[r2SCAN+rVV10] atomic N adsorbed on hydroxylated rutile SnO2(110), with 4.7 terminal OH and 4.7 bridging OH per nm², coverage of 0.78 nm⁻² (remark: the gap nearly closes, so it's sensitive to the cell and method; a lower structure may have been missed; at best metastable, as a reacted form is lower in r2SCAN+rVV10; a bond of the surface opens): non-local van der Waals contribution to the adsorption energy = -0.06 eV, ΔZPVE upon adsorption = 0.08 eV, highest harmonic ν̃ of the adsorbate = 1301 cm^-1
[r2SCAN+rVV10] adsorbed B₂H₆ on bare Ru(0001), coverage 0.99 per nm², reacted: split into B2H5 (on Ru) and H (on Ru), 2 B-H bonds opened: non-local van der Waals contribution to the adsorption energy = -0.42 eV
[r2SCAN+rVV10] HCl on clean RuO₂(110), coverage 0.85 per nm², reacted: split into Cl (on Ru) and H (on O), 1 Cl-H bond opened (remark: the slab's magnetism is unchecked; the slab's magnetism is probably much exaggerated): non-local van der Waals contribution to the adsorption energy = -0.20 eV
[r2SCAN+rVV10] HF adsorbed on bare TiN(100), coverage 0.86 per nm², reacted: split into F (on Ti) and H (on Ti), 1 F-H bond opened: non-local van der Waals contribution to the adsorption energy = -0.07 eV
[r2SCAN+rVV10] adsorbed SiBr₄ on bare Mo(110), coverage 0.89 per nm², reacted: split into SiBr (on Mo) and 3 × Br (on Mo), 3 Br-Si bonds opened: non-local van der Waals contribution to the adsorption energy = -0.80 eV
[r2SCAN+rVV10] HBr/wz-ZnO(101̄0), hydroxylated (terminal OH: 3.0 nm⁻², bridging OH: 3.0 nm⁻², H₂O: 3.0 nm⁻²), coverage 0.75 per nm², reacted: split into Br (unbound) and H (on O), 1 Br-H bond opened: non-local van der Waals contribution to the adsorption energy = -0.18 eV
[r2SCAN+rVV10] adsorbed Br₂ on bare Rh(111), coverage 1.01 per nm², reacted: split into 2 × Br (on Rh), 1 Br-Br bond opened: non-local van der Waals contribution to the adsorption energy = -0.46 eV